Q: What does r2SCAN+rVV10 give for a (0001)-oriented Bi2Ge3Te6 surface in R3m, No. 160 (Te termination above Ge, Te, Bi, Te, Bi, Te, Ge, Te and Ge and, on the other side, Te termination above Ge, Te and Ge)?
A: The average surface formation energy is 0.16 J m-2, the cleavage energy is 19.8 meV/Å² and the mean direction-averaged surface stress (tensile positive) is 0.4 N/m.

Q: What does r2SCAN give for a (101)-oriented AgGaSeS surface in I2_12_12_1, No. 24 (Se termination above Ga and, on the other side, Ag termination above S)?
A: The average surface formation energy is 0.42 J m-2 and the mean direction-averaged surface stress (tensile positive) is 0.0 N/m.

Q: What does r2SCAN give for a (0001)-oriented Hf5Si3 surface in P6_3/mcm, No. 193 (Hf3Si3 termination above 2 Hf and, on the other side, 2 Hf termination above Hf3Si3)?
A: The average surface formation energy is 2.05 J m-2 and the mean direction-averaged surface stress (tensile positive) is 2.1 N/m.

Task: estimate the r2SCAN result for a (010)-oriented Ba3P4O13 surface in P-1, No. 2 (half a layer of Ba termination above O).
Answer: average surface formation energy 0.57 J m-2, energy of filled surface states above the top of the valence band 0.37 eV and mean direction-averaged surface stress (tensile positive) 0.3 N/m

Q: What does r2SCAN give for a (0001)-oriented HfCo6Ge6 surface in P6/mmm, No. 191 (2 Ge termination above Ge and, on the other side, Ge termination above 3 Co)?
A: The average surface formation energy is 1.91 J m-2 and the mean direction-averaged surface stress (tensile positive) is 3.8 N/m.

Q: What does r2SCAN+rVV10 give for a (101)-oriented AgCuCdSnSe4 surface in I-4, No. 82 (Se termination above Cd and, on the other side, Cu termination above Se and Ag)?
A: The average surface formation energy is 0.46 J m-2 and the mean direction-averaged surface stress (tensile positive) is 0.1 N/m.

Q: What does r2SCAN give for the (10-10) surface of BaPtAsO6 in P312 (ending in BaO2 over Pt and, on the other side, ending in As over 2 O)?
A: The average surface formation energy is 0.92 J m-2 and the mean direction-averaged surface stress (tensile positive) is -0.6 N/m.

Q: What does r2SCAN give for a (110)-oriented CeCr4Al8 surface in I4/mmm, No. 139 (2 Cr termination above 2 Al and, on the other side, 2 Al termination above 2 Al and CeCr2)?
A: The average surface formation energy is 1.72 J m-2 and the mean direction-averaged surface stress (tensile positive) is 1.0 N/m.

Task: estimate the r2SCAN result for a (0001)-oriented Cu5Si surface in P-62m, No. 189 (Cu2Si termination above 3 Cu and, on the other side, 3 Cu termination above Cu2Si).
Answer: average surface formation energy 1.41 J m-2 and mean direction-averaged surface stress (tensile positive) 3.1 N/m

Q: What does r2SCAN+U give for a (010)-oriented Ca2MnVO6 surface in P2_1/m, No. 11 (Ca2O2 termination above 2 O and, on the other side, 2 O termination above MnV)?
A: The average surface formation energy is 1.11 J m-2, the energy of filled surface states above the top of the valence band is 0.26 eV and the mean direction-averaged surface stress (tensile positive) is 1.2 N/m.

Task: estimate the r2SCAN+rVV10 result for the (111) surface of Ba6Sn2NF in Fm-3m (ending in F over Ba3Sn and, on the other side, ending in Ba3Sn over N).
Answer: average surface formation energy 0.65 J m-2 and mean direction-averaged surface stress (tensile positive) 0.2 N/m

Task: estimate the r2SCAN result for a (001)-oriented ordered Sc0.125Ga0.875N surface in Cm, No. 8 (ScGaN2 termination above Ga2N2 and, on the other side, Ga2N2 termination above Ga2N2 and Ga2N2).
Answer: average surface formation energy 1.69 J m-2, energy of filled surface states above the top of the valence band 0.36 eV, unoccupied surface-state depth (Ec − Ess) 0.27 eV and mean direction-averaged surface stress (tensile positive) -0.1 N/m

Task: estimate the r2SCAN result for a (0001)-oriented In2Ti5N3 surface in R-3m, No. 166 (Ti termination above N and, on the other side, In termination above Ti and N).
Answer: average surface formation energy 1.91 J m-2 and mean direction-averaged surface stress (tensile positive) 1.9 N/m

Task: estimate the r2SCAN+rVV10 result for a (100)-oriented ordered GeTe0.5Se0.5 surface in Pm, No. 6 (half a layer of Te termination above Ge).
Answer: average surface formation energy 0.53 J m-2 and mean direction-averaged surface stress (tensile positive) 0.9 N/m

Task: estimate the r2SCAN result for the (100) surface of HfFeSi in Pnma (ending in Hf over half a plane of Hf and Fe and, on the other side, ending in half a plane of Hf over Fe).
Answer: average surface formation energy 2.91 J m-2 and mean direction-averaged surface stress (tensile positive) 1.6 N/m

Task: estimate the r2SCAN result for the (010) surface of Mg3TaRh4 in Pmmm (ending in MgTaRh2 over Mg2Rh2 and, on the other side, ending in Mg2Rh2 over MgTaRh2).
Answer: average surface formation energy 1.81 J m-2 and mean direction-averaged surface stress (tensile positive) 1.3 N/m

Q: What does r2SCAN+rVV10 give for a (100)-oriented Mg2CdTeSe2 surface in Cmc2_1, No. 36 (CdTe termination above MgSe and, on the other side, MgSe termination above MgSe)?
A: The average surface formation energy is 0.44 J m-2 and the mean direction-averaged surface stress (tensile positive) is 0.4 N/m.

Task: estimate the r2SCAN+U+rVV10 result for the (101) surface of C14H28CoN2O12 in P-1 (ending in H2N (out of H5NO2) over 2 C (out of C2O), 2 C (out of C2H), 2 H (out of 3 H) and C and, on the other side, ending in H (out of 3 H) over H (out of C2H), O (out of C2O), H3O2 (out of H5NO2) and HO).
Answer: average surface formation energy 0.29 J m-2 and mean direction-averaged surface stress (tensile positive) 0.2 N/m

Task: estimate the r2SCAN result for a (211)-oriented zinc-blende BeS surface in F-43m, No. 216 (half a layer of BeS termination above BeS).
Answer: average surface formation energy 1.10 J m-2, energy of filled surface states above the top of the valence band 1.43 eV, unoccupied surface-state depth (Ec − Ess) 0.38 eV and mean direction-averaged surface stress (tensile positive) -0.1 N/m

Q: What does r2SCAN give for the (110) surface of Y5Nb2O12 in C2/m (ending in YO2 over 2 O and, on the other side, ending in 2 O over Nb)?
A: The average surface formation energy is 1.20 J m-2 and the mean direction-averaged surface stress (tensile positive) is 0.6 N/m.

Task: estimate the r2SCAN result for a (110)-oriented skutterudite CoP3 surface (half a layer of P termination above 2 P).
Answer: average surface formation energy 1.70 J m-2 and mean direction-averaged surface stress (tensile positive) 0.1 N/m

Task: estimate the r2SCAN result for a (111)-oriented Li2PdSb surface in F-43m, No. 216 (Li termination above Sb and, on the other side, Li termination above Pd).
Answer: average surface formation energy 0.59 J m-2 and mean direction-averaged surface stress (tensile positive) 0.1 N/m

Q: What does r2SCAN give for a (311)-oriented AlTi7N8 surface in Fm-3m, No. 225 (AlTi3 termination above 4 N and, on the other side, 4 N termination above 4 Ti)?
A: The average surface formation energy is 2.55 J m-2 and the mean direction-averaged surface stress (tensile positive) is 0.2 N/m.

Task: estimate the r2SCAN result for a (101)-oriented BaMg2InGa surface in I4mm, No. 107 (Ba termination above Mg and, on the other side, Mg termination above Ga).
Answer: average surface formation energy 0.83 J m-2 and mean direction-averaged surface stress (tensile positive) 0.0 N/m

Q: What does r2SCAN give for a (001)-oriented Ca2Ir3PdGa4 surface in P-4m2, No. 115 (Ga termination above IrPd and, on the other side, Ca termination above Ir)?
A: The average surface formation energy is 1.32 J m-2 and the mean direction-averaged surface stress (tensile positive) is 1.2 N/m.

Task: estimate the r2SCAN result for the (001) surface of Pr3NbO7 in Cmcm (ending in Pr2O3 over 2 O and, on the other side, ending in 2 O over PrNb).
Answer: average surface formation energy 1.24 J m-2, energy of filled surface states above the top of the valence band 0.49 eV and mean direction-averaged surface stress (tensile positive) -0.8 N/m

Task: estimate the r2SCAN+rVV10 result for a (010)-oriented C14H16N2O8Zn surface in P-1, No. 2 (half a layer of H termination above O and, on the other side, O termination above 2 H, half a layer of H, O and CH).
Answer: average surface formation energy 0.27 J m-2 and mean direction-averaged surface stress (tensile positive) 0.2 N/m

Task: estimate the r2SCAN result for a (001)-oriented Ti3O5 surface in C2/m, No. 12 (half a layer of TiO termination above O).
Answer: average surface formation energy 1.02 J m-2 and mean direction-averaged surface stress (tensile positive) 1.0 N/m

Task: estimate the r2SCAN+rVV10 result for a (100)-oriented ordered CdTe0.75Se0.25 surface in Pmm2, No. 25 (Cd2Te2 termination above Cd2TeSe and, on the other side, Cd2TeSe termination above Cd2Te2).
Answer: average surface formation energy 0.38 J m-2 and mean direction-averaged surface stress (tensile positive) 0.3 N/m

Task: estimate the r2SCAN+rVV10 result for a (110)-oriented Ag2HgSnSe3S surface in Cm, No. 8 (half a layer of Hg termination above Se).
Answer: average surface formation energy 0.39 J m-2 and mean direction-averaged surface stress (tensile positive) 0.2 N/m

Task: estimate the r2SCAN result for a (101)-oriented Mn7ZnN2 surface in P4/mmm, No. 123 (Mn (out of Mn2N) termination above 2 Mn and, on the other side, MnN (out of Mn2N) termination above MnZn, Mn2N and 2 Mn).
Answer: average surface formation energy 1.74 J m-2 and mean direction-averaged surface stress (tensile positive) 1.3 N/m

Q: What does r2SCAN give for a (0001)-oriented CaNi5 surface in P6/mmm, No. 191 (3 Ni termination above CaNi2 and, on the other side, CaNi2 termination above 3 Ni)?
A: The average surface formation energy is 2.02 J m-2 and the mean direction-averaged surface stress (tensile positive) is 1.1 N/m.